| Compound | Space group | Theory | Average volume per atom [Å³/atom] |
|---|---|---|---|
| TaNb5Bi6 | Cm | PET-MAD-S 1.6 (machine-learned potential) | 23 |